Simulation summary

Formula	Symmetry	Case	Theory	Remark	Result
amorphous SiO2 surface bearing 4.1 OH groups per nm²	-	reaction O-H* + MoO2Cl2 → O-MoO2Cl* + HCl at a full inhibitor layer of tris(dimethylamino)(methyl)silane (bound by SiMe(NMe2)3 + H* → SiC5H15N2* + C2H7N; 1.4 per nm²), less one molecule per cell,, 1.45 nm² periodic slab, gas held at 10 Pa	transition-state theory on optB88-vdW//r2SCAN+rVV10	not checked against measurements; one patch of a glass that a learned potential made; the slab has a lower form; with estimated vibrations	base-10 logarithm of the per-site net rate in s⁻¹ at 250 °C, assuming no competing reactions 0.8; base-10 logarithm of the per-site net rate in s⁻¹ at 400 °C, assuming no competing reactions 0.4; base-10 logarithm of the per-site net rate in s⁻¹ at 550 °C, assuming no competing reactions 0.2
an adlayer of CH3O on Si-terminated CoSi2(111)	-	1.12 nm² cell	r2SCAN+rVV10//rev-vdW-DF2	not checked against measurements; lies above a mixture of thinner and denser layers in rev-vdW-DF2	average formation energy per adsorbate at a coverage of 3.6 nm⁻², relative to gas-phase CH4, H2O and H2 0.17 eV; average formation energy per adsorbate at a coverage of 5.4 nm⁻², relative to gas-phase CH4, H2O and H2 0.13 eV
amorphous SiO2 sandwiched between W(110) electrodes with 1.8 additional O atoms/nm²	-	mean line of the regular Si atoms 3 to 5.5 Å from the metal in the amorphous SiO2 in a stack	PBEsol ΔSCF on r2SCAN geometries	one small model of the interface; the stack has a lower, rebuilt form; the oxide's binding energies are probably too high	XPS binding energy of Si 2p with respect to the Fermi level, calibrated to a single experimental line 103.13 eV
BN	No. 186	γ-line for a rigid shift of 1/3[2-1-10] on the (0001) plane, shuffle-type slip plane	DFT-r2SCAN	not checked against measurements	unstable stacking energy, atoms relaxed only perpendicular to the fault plane 7544 mJ/m²; fractional slip displacement at the energy maximum, relaxed only along the plane normal 0.5; ideal shear strength (atoms relaxed only normal to the slip plane) 95.45 GPa
O interstitial near the amorphous Al2O3/amorphous InGa3Zn2O8 interface	-	on the a-InGa3Zn2O8 side, 1.6 Å from interface 2, bonds: 1 O at charge +2, 2 Ga and 1 Zn at charge -2	DFT-HSE06	one site in one model; this method missed its lab check	Fermi-contact term A_iso for O-17, atom of highest spin density, q = +2 -39.5 MHz
the gas-phase dissociative ionization e⁻ + ZnEt(SH) → ZnEt⁺ + SH + 2 e⁻	-	-	CCSD(T)//ωB97X-D3(BJ)	not checked against measurements	0 K thermochemical threshold energy 10.68 eV
cubic BAs	F-43m	vacancy of B, net spin 3 μB at charge 0 and 2 μB at charge -1	HISS	the spin is unsure; the carrier changes its orbital on the way; such barriers missed their lab check, and real ones can be far lower	nonradiative electron capture barrier in the Marcus approximation, charge state 0 before capture 1.71 eV; ΔEb for h⁺ capture (Marcus), initial charge state -1 1.11 eV
amorphous InGaZnO4 (cooled at 270 K/ps)	-	O atom (bonded to 1 In, 2 Ga and 1 Zn; 3.82 Å from the defect) at interstitial H (charge -1; as H on metal; nearest metals Zn at 1.7 Å, In at 1.8 Å, Ga at 2.5 Å, Zn at 3.3 Å and Zn at 3.3 Å)	HSE06 on r2SCAN geometries	such values missed their lab check; a learned potential made the glass; usually not the lowest form at this charge	C_Q (e²qQ/h) of ¹⁷O 2.25 MHz
W(110) surface reaction step N(CH3)2(s) + H2O(s) → HN(CH3)2(s) + OH(s), with (s) denoting an adsorbed surface species	-	-	optB88-vdW//rev-vdW-DF2	not checked against measurements	energy change of the surface reaction, each species adsorbed on its own -0.63 eV
Si(100)-(2×1):Cl with one Cl on each dimer atom	-	etch step Cl(g) → Cl (on its neighbour Si), with the surface's Ge-Si (the named bond) parted (the first reaction of Cl• near the Ge-Si dimer bond of (*Si)2(*SiCl)GeCl; Ge in place of the reacting Si atom), surface unit cell of 1.18 nm²	HSE06-D3(BJ)//r2SCAN+rVV10	not checked against measurements; without the halogen atom's spin-orbit coupling	adsorption energy before reaction (negative if bound) -0.29 eV
monoclinic ZrO2	P21/c	C on O's site next to Mg on Zr's site, charge +2, on the O site with 3 Zr at 2.05 to 2.16 Å, atom: Mg with 6 O at 1.96 to 2.45 Å and 1 C at 2.35 Å, part of the defect	PBEsol ΔSCF on r2SCAN geometries	such values missed their lab check, which had only other elements; the frozen core may make Mg's shifts 10 to 20% too large	Mg 2p core-level binding energy shift relative to substitutional Mg on the Zr site in charge state -2 0.89 eV
the reaction AlH2(N(CH3)2)* → AlH(N(CH3)2)* + H* on Al/Rh-terminated RhAl(110)	-	-	harmonic transition-state theory on optB88-vdW//rev-vdW-DF2	the same calculation in rev-vdW-DF2 missed its lab check on barriers	log10(kf/s⁻¹) at 200 °C 12.9; log10(kf/s⁻¹) at 300 °C 12.9; log10(kf/s⁻¹) at 400 °C 12.9; lg(k_rev/s⁻¹) at 300 °C, site-normalised, unit coverages 12.0; reactive sticking coefficient at 300 °C (log10) 0.0
amorphous In-Ga-Zn-O (In:Ga:Zn = 1:4:1)	-	Ga atom (bonded to 6 O; 3.15 Å from the defect) at an O vacancy holding two H (charge 0; as two H on metals; the missing O was bonded to 1 In and 2 Ga; nearest metals Ga at 2.1 Å, Ga at 2.4 Å, In at 2.5 Å, Ga at 2.9 Å and Ga at 3.3 Å)	DFT-r2SCAN	such values missed their lab check; a learned potential made the glass; the sign means little, as η is near 1	NQCC C_Q for Ga-71 -17.6 MHz; quadrupolar asymmetry 0.99
La3V2N6	I4/mmm	r2SCAN structure	LAK + Boltzmann transport with a constant mean free path	not checked against measurements	orbital MR (B ⊥ I, Bλ = 100 T nm, three-axis average) 1.1 %; orbital MR (B ⊥ I, Bλ = 1000 T nm, three-axis average) 39 %; longitudinal orbital magnetoresistance Δρ/ρ at Bℓ = 100 T nm, averaged over three axes 0.53 %; longitudinal orbital magnetoresistance Δρ/ρ at Bℓ = 1000 T nm, averaged over three axes 10 %
Be + Ag system (two neutral atoms in free space)	-	lowest-lying state found, central collision (b = 0), energy in the centre-of-mass frame	scalar-relativistic PBE0	not checked against measurements	distance of closest approach at 1 eV 1.618 angstrom; distance of closest approach at 3 eV 1.480 angstrom; distance of closest approach at 10 eV 1.253 angstrom; distance of closest approach at 30 eV 1.020 angstrom; distance of closest approach at 100 eV 0.777 angstrom; distance of closest approach at 300 eV 0.557 angstrom
the gas-phase dissociative ionization e⁻ + TaCl(OEt) → TaCl + OEt⁺ (rearranged) + 2 e⁻	-	-	ωB97M-V//ωB97X-D3(BJ)	not checked against measurements; a ground state's spin is unsure; spin-contaminated	0 K thermochemical threshold energy 11.63 eV